unsupported 6-cation-layer ZrO2 (-111) slab cleaved from the monoclinic P21/c phase, bare, doped with 1 Nb for Zr and 1 N for O per 44 Å² cell, dopants in the middle layers by r²SCAN+rVV10 (remark: not checked against measurements) => mean change on doping in the bond vectors of cation layer 1 (counted from the surface, mean of both faces) 0.01 Å, mean change on doping in the bond vectors of cation layer 2 (counted from the surface, mean of both faces) 0.02 Å, mean change on doping in the bond vectors of cation layer 3 (counted from the surface, mean of both faces) 0.06 Å
unsupported 6-cation-layer ZrO2 (-111) slab cleaved from the monoclinic P21/c phase, bare, doped with 1 Al for Zr and 1 F for O per 44 Å² cell, dopants in the middle layers by r²SCAN+rVV10 (remark: not checked against measurements) => mean change on doping in the bond vectors of cation layer 1 (counted from the surface, mean of both faces) 0.04 Å, mean change on doping in the bond vectors of cation layer 2 (counted from the surface, mean of both faces) 0.07 Å, mean change on doping in the bond vectors of cation layer 3 (counted from the surface, mean of both faces) 0.18 Å